First-principles data

Within PBE, ZrCuSiAs(100) in P4/nmm (5.5 Å film) is found to have a density of electronic states g(E) within roughly 0.2 eV on either side of the Fermi level of 0.646 states/eV per atom.
BaNCSCl(010) in P2_1/m (9.1 Å film) was studied in PBEsol+D3(BJ), where its computed lowest direct band-gap energy E_dir equals 4.008 eV.